First-principles data

formula; space group; case; theory; theoretical band gap [eV]
SbO2IF8; P21/c, No. 14; 4 GPa; r2SCAN+D3(BJ); 3.4